Compound  Symmetry  Case  Method  Remark  Hole mass (harmonic mean over directions) [m_e]
C₁₆H₂₈CuN₂O₂  C2/c  -2.25% biaxial strain parallel to (100)  r²SCAN+D4  doubtful  6.332